Computed values

## Ta2N in P-31m, Li solute, Δμi ≤ 0 and vacancy E_f ≥ 0 as the only bounds on the rich limits, no limits from other compounds
r2SCAN results
remark: this method missed its lab check
equilibrium activation energy for diffusion by the Ta vacancy mechanism, relative to its most stable site (Ta-rich limit): 5.93 eV
activation energy for Ta-vacancy-mediated diffusion at equilibrium under N-rich conditions, referenced to the most stable site: 4.39 eV